Computed values

formula & system & theory & remark & result \\
\hline
nitrided 4H-SiC/SiO2 stack with (0001) and (000-1) interfaces & Si atom (bonded to 1 H at 1.46 Å, 2 O at 1.62 to 1.65 Å and 1 N at 1.72 Å; bonded to the added H; 1.8 Å into the amorphous SiO2 from the interface at the Si face (0001) of 4H-SiC) at an O vacancy with added 2 H (charge 0; 1.3 Å into the amorphous SiO2 from the interface at the Si face (0001) of 4H-SiC) in a stack & r²SCAN ΔSCF on HSE06 geometries & atoms' shifts narrowly missed their lab check; one small model of the interface; the frozen core made Si's shifts 12% too large in test molecules & defect-induced shift in the Si 2p binding energy of the same atom -0.60 eV \\
nitrided SiO2 film on the Si(001) substrate & Si atom (bonded to 2 O at 1.62 to 1.66 Å and 2 Si at 2.34 Å; bonded to the added O; 1.3 Å into the Si from the interface) at a regular Si-Si bond with added O (charge 0; 1.1 Å into the Si from the interface) in a stack & PBEsol ΔSCF on HSE06 geometries & atoms' shifts narrowly missed their lab check; one small model of the interface; the frozen core made Si's shifts 12% too large in test molecules & defect-induced shift in the Si 2p binding energy of the same atom 0.59 eV; initial-state contribution to the Si 2p core-level shift relative to the same atom without the defect 0.18 eV; screening part of the defect-induced Si 2p core-level shift (same atom, with vs. without the defect) 0.41 eV \\
SiO2 on Si0.75Ge0.25(001) strained to Si & Si atom (bonded to 3 O at 1.62 to 1.64 Å and 1 Si at 2.46 Å; 1.4 Å from the defect's centre; 3.1 Å into the amorphous SiO2 from the interface) at an O vacancy (charge 0; 1.8 Å into the amorphous SiO2 from the interface) in a stack & HSE06 ΔSCF & atoms' shifts narrowly missed their lab check; one small model of the interface; the alloy is an ordered stand-in; the frozen core made Si's shifts 12% too large in test molecules; includes this model's interface dipole & shift in the silicon 2p core-electron binding energy from its mean inside the pristine Si0.75Ge0.25 2.88 eV \\
4H-SiC & aluminum–carbon defect pair (Al_Si–C_i), 4H polytype, charge +3, on the Si site with 4 C at 1.88 to 1.89 Å, atom: Si with 3 C at 1.81 to 1.86 Å, 2.7 Å from the defect & HSE06 ΔSCF on r²SCAN geometries & such values missed their lab check; the frozen core may make Si's shifts 10 to 20% too large & Si 2p binding energy shift with respect to the corresponding site in the pristine bulk 2.14 eV; Si 2p XPS chemical shift vs. the mean of all silicon sites in the defect-free crystal 2.16 eV \\
HfO2/SiO2/Si(001) & Si atom (bonded to 1 O at 1.65 Å and 3 Si at 2.33 to 2.37 Å; bonded to the added O; 1.9 Å into the Si from the Si/SiO2 interface at the channel's upper face) at interstitial O (charge 0; 0.8 Å into the Si from the Si/SiO2 interface at the channel's upper face) in a stack & PBEsol ΔSCF on HSE06 geometries & atoms' shifts narrowly missed their lab check; one small model of the interface; the frozen core made Si's shifts 12% too large in test molecules & defect-induced shift in the Si 2p binding energy of the same atom 0.67 eV; initial-state contribution to the Si 2p core-level shift relative to the same atom without the defect 0.42 eV; screening part of the defect-induced Si 2p core-level shift (same atom, with vs. without the defect) 0.25 eV \\